Calculated properties

Compound & Space group & lab value & Method & Highest spin magnetic moment among all atomic sites [μ_B] \\
\hline
KMnCl₃ & I4/mcm & KMnCl3 (β, Pnma): ordered moment = 3.78 μB (for Mn, spiral magnetic structure) & DFT (PBEsol) & 4.302 \\